DFT results

crystal  functional  work of separation [J/m²]  shortest distance across [Å]  interface dipole [eV]
AgAlS2(110) [I-42d]/Si(110) [Fd-3m], fit 2  r2SCAN+rVV10  1.57  2.18  -0.26
P63mc AlN(10-10) on R-3c NaNO3(10-14)  r2SCAN+rVV10  1.12  1.94  1.15